Calculated properties

gaseous ZnMe(SiCl3), name: methyl(trichlorosilyl)zinc / binary-encounter-Bethe (BEB) theory on Hartree-Fock orbitals with an ωB97M-V threshold (remark: this method missed its lab check) / total electron-impact ionization cross section at the peak: 17.4 Å²
gaseous FeOCl, name: chlorooxoiron / binary-encounter-Bethe (BEB) theory on G0W0 levels//ωB97X-D3(BJ) (remark: not checked against measurements; a ground state's spin is unsure) / total electron-impact ionization cross section at the peak: 8.18 Å² / E(σ_max) for electron-impact ionization: 88 eV
gaseous Al(iBu)2, name: diisobutylaluminium / binary-encounter-Bethe (BEB) theory on Hartree-Fock orbitals with an ωB97M-V threshold (remark: this method missed its lab check) / total electron-impact ionization cross section at the peak: 25.0 Å²
gaseous MnO3Cl, name: chlorotrioxomanganese / binary-encounter-Bethe (BEB) theory on G0W0 levels//ωB97X-D3(BJ) (remark: not checked against measurements) / total electron-impact ionization cross section at the peak: 10.6 Å² / E(σ_max) for electron-impact ionization: 93 eV